1. amorphous indium-zinc oxide (2:1 In:Zn), O atom (bonded to 2 In and 2 Zn; 3.91 Å from the defect) at interstitial H (charge -1; as H on metal; nearest metals In at 1.8 Å, Zn at 2.2 Å, Zn at 2.5 Å, In at 2.7 Å and In at 3.0 Å): HSE06 on r2SCAN geometries (remark: such values missed their lab check; a learned potential made the glass; usually not the lowest form at this charge; includes a lasting rearrangement of the glass; the sign means little, as η is near 1) ¹⁷O quadrupole coupling C_Q (eQV_zz/h) -1.17 MHz
2. a-InGaZnO (In:Ga:Zn = 2:3:1), O atom (bonded to 2 In and 1 Ga; 3.50 Å from the defect) at interstitial H (charge +1; as a hydroxyl; nearest metals Ga at 2.6 Å, Ga at 2.6 Å, In at 2.7 Å, Zn at 2.8 Å and Ga at 2.8 Å): LAK on r2SCAN geometries (remark: such values missed their lab check; a learned potential made the glass; includes a lasting rearrangement of the glass) ¹⁷O quadrupole coupling C_Q (eQV_zz/h) 5.32 MHz
3. a-InGaZnO (In:Ga:Zn = 2:1:3), O atom (bonded to 4 In; 3.93 Å from the defect) at an O vacancy with one H 2.6 Å away (charge -1; as H on metal; the missing O was bonded to 3 In and 1 Zn; the metals nearest to the vacant site are In at 1.8 Å, Zn at 2.3 Å, In at 2.3 Å, In at 2.6 Å and Zn at 2.8 Å): HSE06 on r2SCAN geometries (remark: such values missed their lab check; a learned potential made the glass; it may ionize in a larger cell; metals trap two of the electrons, and in HSE06 such forms are almost never as stable as charge +1) ¹⁷O quadrupole coupling C_Q (eQV_zz/h) -2.52 MHz
4. amorphous gallium-zinc oxide (1:2 Ga:Zn), O atom (bonded to 1 Ga and 2 Zn; to 1 Ga and 3 Zn without the defect; 3.77 Å from the defect) at an O vacancy with one H 3.8 Å away (charge -1; as H on metal; the missing O was bonded to 2 Ga and 1 Zn; the metals nearest to the vacant site are Zn at 1.7 Å, Ga at 1.8 Å, Zn at 2.1 Å, Zn at 2.4 Å and Zn at 2.8 Å): HSE06 on r2SCAN geometries (remark: such values missed their lab check; a learned potential made the glass; metals trap two of the electrons, and in HSE06 such forms are almost never as stable as charge +1) ¹⁷O quadrupole coupling C_Q (eQV_zz/h) 3.84 MHz